* 4H-carborundum (P63mc, no. 186), pair made of Sc replacing Si and S replacing C, 4H polytype, +1 charge state, at the C site with 4 Si neighbors at 1.89 Å and the Si site with 4 C neighbors at 1.88–1.89 Å: r²SCAN (remark: such values missed their lab check) mean initial-state C 1s binding energy shift of 3 atoms at 2.4 Å from the defect centre, relative to the pristine crystal -0.63 eV, mean initial-state Si 2p binding energy shift of 3 atoms at 2.9 Å from the defect centre, relative to the pristine crystal 0.97 eV, mean initial-state C 1s binding energy shift of 4 atoms at 3.4 Å from the defect centre, relative to the pristine crystal 0.54 eV, initial-state ΔBE(C 1s) vs. defect-free crystal (single atom at r = 3.6 Å from defect center) 1.05 eV, mean initial-state Si 2p binding energy shift of 3 atoms at 3.7 Å from the defect centre, relative to the pristine crystal 0.23 eV, initial-state ΔBE(Si 2p) vs. defect-free crystal (single atom at r = 4.5 Å from defect center) 0.65 eV